DFT results

formula	symmetry	method	result
LaSbS3	P21/c	r2SCAN+rVV10	E$_{exf}$ per unit area 22.4 meV Å⁻²; E$_{exfol}$/atom 85 meV per atom; single-layer ionisation potential 5.41 eV; electron affinity of an isolated layer 2.80 eV
NbPdTe5	Pnma	r2SCAN+rVV10	E$_{exf}$ per unit area 21.2 meV Å⁻²; E$_{exfol}$/atom 89 meV per atom; single-layer electronic density of states at the Fermi energy 0.20 per eV per atom; monolayer work function 4.85 eV; layer thickness between outermost atomic planes 4.43 Å
BS	R$\bar{3}$m	r2SCAN+rVV10	E$_{exf}$ per unit area 18.0 meV Å⁻²; E$_{exfol}$/atom 36 meV per atom; single-layer ionisation potential 6.13 eV; electron affinity of an isolated layer 2.88 eV
CdGaCl4	P-1	r2SCAN+rVV10	E$_{exf}$ per unit area 11.1 meV Å⁻²; E$_{exfol}$/atom 33 meV per atom; single-layer ionisation potential 6.58 eV; electron affinity of an isolated layer 3.19 eV
Co$_{2}$PdNb$_{4}$Se$_{12}$ (cobalt palladium niobium selenide)	C2/m	r2SCAN+rVV10	E$_{exf}$ per unit area 22.6 meV Å⁻²; E$_{exfol}$/atom 74 meV per atom; monolayer work function 5.48 eV; layer thickness between outermost atomic planes 5.20 Å; center-to-center distance between adjacent layers in the bulk 6.51 Å
Zr3SbSe8	R-3m	r2SCAN+rVV10	E$_{exf}$ per unit area 16.6 meV Å⁻²; E$_{exfol}$/atom 71 meV per atom; exfoliation energy from a more stable stacking 17.9 meV Å⁻²; single-layer electronic density of states at the Fermi energy 0.16 per eV per atom; monolayer work function 5.89 eV
Ni$_{5}$GeSe$_{2}$	I4/mmm	r2SCAN+rVV10	E$_{exf}$ per unit area 30.0 meV Å⁻²; E$_{exfol}$/atom 48 meV per atom; single-layer electronic density of states at the Fermi energy 0.44 per eV per atom; monolayer work function 4.76 eV; layer thickness between outermost atomic planes 6.39 Å
Co(C10H8N2)(C2O4)	C2	r2SCAN+rVV10	E$_{exf}$ per unit area 14.3 meV Å⁻²; E$_{exfol}$/atom 32 meV per atom; single-layer ionisation potential 4.24 eV; electron affinity of an isolated layer 3.20 eV
YSeBr	Pmmn	r2SCAN+rVV10	E$_{exf}$ per unit area 13.6 meV Å⁻²; E$_{exfol}$/atom 53 meV per atom; single-layer ionisation potential 6.71 eV; electron affinity of an isolated layer 3.86 eV
GaSiAsS	P3m1	r2SCAN+rVV10	E$_{exf}$ per unit area 15.1 meV Å⁻²; E$_{exfol}$/atom 43 meV per atom; exfoliation energy from a more stable stacking 16.0 meV Å⁻²; ΔV$_{vac}$ across the monolayer 0.04 eV
SiSe$_{2}$	Cmc2$_{1}$	r2SCAN+rVV10	E$_{exf}$ per unit area 16.0 meV Å⁻²; E$_{exfol}$/atom 57 meV per atom; single-layer ionisation potential 5.24 eV; electron affinity of an isolated layer 3.70 eV
Ag2TeO3	C2/m	r2SCAN+rVV10	E$_{exf}$ per unit area 15.1 meV Å⁻²; E$_{exfol}$/atom 35 meV per atom; exfoliation energy from a more stable stacking 29.0 meV Å⁻²
Mg$_{2}$P$_{2}$Se$_{6}$	R$\bar{3}$	r2SCAN+rVV10	E$_{exf}$ per unit area 15.2 meV Å⁻²; E$_{exfol}$/atom 54 meV per atom; single-layer ionisation potential 6.26 eV; electron affinity of an isolated layer 3.80 eV; layer thickness between outermost atomic planes 3.43 Å
Bi$_{2}$Sn$_{2}$Te$_{5}$ (bismuth tin telluride)	P$\bar{3}$m1	r2SCAN+rVV10	E$_{exf}$ per unit area 19.1 meV Å⁻²; E$_{exfol}$/atom 36 meV per atom; single-layer ionisation potential 5.08 eV
SnF$_{4}$ (tin fluoride)	I4/mmm	r2SCAN+rVV10	E$_{exf}$ per unit area 33.6 meV Å⁻²; E$_{exfol}$/atom 111 meV per atom; single-layer ionisation potential 11.20 eV
C$_{4}$H$_{10}$CuIN$_{2}$	C2/m	r2SCAN+rVV10	E$_{exf}$ per unit area 21.9 meV Å⁻²; E$_{exfol}$/atom 44 meV per atom; single-layer ionisation potential 3.83 eV; electron affinity of an isolated layer 1.61 eV